First-principles data

The reaction O-H* + Ti(OiPr)4 → O-Ti(OiPr)3* + iPrOH (first ligand exchange) on hydroxylated monoclinic HfO2(-111), with 2.3 terminal OH, 2.3 bridging OH and 2.3 H2O per nm² (1.31 nm² cell) was studied in HSE06-D3(BJ)//r2SCAN+rVV10 (remark: not checked against measurements), where its pre-reaction adsorption energy, negative when bound equals -2.36 eV, its net reaction energy including product desorption, from separated reactants to separated products equals -2.00 eV, its energy of the separated products relative to the separated reactants, at the best site found equals -2.41 eV and its reaction energy ΔE, separated reactants → adsorbed products (before desorption) equals -1.89 eV.

The reaction O-H* + Ge(OEt)4 → O-Ge(OEt)3* + EtOH (first ligand exchange) on α-cristobalite SiO2(101) with 4.9 single silanols per nm² (1.63 nm² cell) was studied in RPBE//r2SCAN+rVV10 (remark: not checked against measurements), where its reactant Ead (negative for exothermic adsorption) equals -0.03 eV, its reaction energy after byproduct desorption, relative to the separated reactants equals -0.13 eV and its E(separated products) − E(separated reactants) at the best site found equals -0.02 eV.

Within RPBE//r2SCAN+rVV10, the etch step (*Si)3SiBr + H2O(g) → (*Si)3Si(OH) + HBr(g) (H2O replacing Br) on Br-covered Si(111) with one adatom bound to each topmost Si (simulation box with 1.15 nm² in-plane area) (remark: not checked against measurements) is found to have an initial-state adsorption energy Ead (negative for binding) of 0.03 eV, a reaction energy ΔEr (free reactants → free products) of -0.11 eV, an energy of the adsorbed products relative to the separated reactants of -0.12 eV and an energy required to desorb the volatile reaction product of 0.01 eV.

Within ωB97M-V//r2SCAN+rVV10, the reaction S-H* + Si2Cl6 → S-Si(SiCl3)Cl2* + HCl (first ligand exchange; SiCl3 = trichlorosilyl) on Ge(100)-(2×1):SH,H with one SH and one H per dimer and the SH groups aligned along one side of the row (slab model with a 1.28 nm² lateral cell) (remark: not checked against measurements) is found to have a pre-reaction adsorption energy, negative when bound of -0.48 eV, a net reaction energy including product desorption, from separated reactants to separated products of 0.10 eV, an energy of the separated products relative to the separated reactants, at the best site found of -0.06 eV, a reaction energy ΔE, separated reactants → adsorbed products (before desorption) of 0.09 eV and an E_des (product) of 0.01 eV.

The etch step (*N)2ZrF2 + HF(g) → (*N)ZrF3 + *NH (HF breaking the Zr-N back bond; once the site has reacted with 1 HF; Zr in place of the reacting Si atom; the site also has a dative bond to *NH; the site also has a dative bond to *NH2) on (0001) face of beta-Si3N4 carrying 6.0 NH2 and 6.0 NH groups per square nanometer (simulation box with 1.50 nm² in-plane area) was studied in RPBE//r2SCAN+rVV10 (remark: not checked against measurements), where its initial-state adsorption energy Ead (negative for binding) equals -0.45 eV and its energy of reaction (infinitely separated reactants to product) equals -1.24 eV.

Within ωB97M-V//r2SCAN+rVV10, the ligand transfer O* + CF4 → O-CF3* + F*, which hands F to a top Al atom (originally bonded to 3 O) on bare amorphous Al2O3 (1.11 nm² cell) (remark: not checked against measurements; one patch of a glass that a learned potential made) is found to have a binding energy of the reactant on the surface before reaction (negative if bound) of -0.29 eV and a product energy with respect to the separated reactants of -2.44 eV.

Within RPBE//r2SCAN+rVV10, the reaction O-H* + GaMe3 → O-GaMe2* + CH4 (first ligand exchange) on hydroxylated wurtzite ZnO (10-10) with terminal OH, bridging OH and H2O densities of 3.0, 3.0 and 3.0 nm⁻² respectively (slab model with a 1.34 nm² lateral cell) (remark: not checked against measurements) is found to have a pre-reaction adsorption energy, negative when bound of 0.18 eV, a net reaction energy including product desorption, from separated reactants to separated products of -1.39 eV, a reaction energy ΔE, separated reactants → adsorbed products (before desorption) of -1.20 eV and an E_des (product) of -0.18 eV.

Within RPBE//r2SCAN+rVV10, the etch step (*Ge)(*Si)GeCl2 + H(g) → (*Ge)GeHCl2 + *Si• (H• breaking the Ge-Si back bond, from the Ge side; once the site has reacted with 1 Cl2) on chlorine-passivated Si0.5Ge0.5(100)-2×1 surface with a single Cl bonded to every dimer atom (at a site with one Ge that starts bonded to Cl at 2.18, Cl at 2.27, Si at 2.44 and Ge at 2.52 Å, whose 2.44 Å bond breaks, 1.22 nm² cell) (remark: not checked against measurements; includes the strain of a crowded layer; one random arrangement of the alloy) is found to have an initial-state adsorption energy Ead (negative for binding) of 0.07 eV, an energy of reaction (infinitely separated reactants to product) of -1.27 eV and a product energy relative to the separated reactants at the best site found of -1.86 eV.